DFT results

When N atoms dispersed at random in the lattice interstices of zirconium trialuminide (Al3Zr) in No. 139 (Strukturbericht D023, 5.8 defects/100 lattice sites) is calculated with DFT-PBEsol (remark: the interstitials may not be on their most stable site), the shortest distance from N to the nearest N is 2.77 Å, the shortest distance from N to the nearest Zr is 2.16 Å, the shortest distance from N to the nearest Al is 1.95 Å, the shortest distance from Zr to the nearest Zr is 3.94 Å, the shortest distance from Zr to the nearest Al is 2.79 Å and the shortest distance from Al to the nearest Al is 2.74 Å.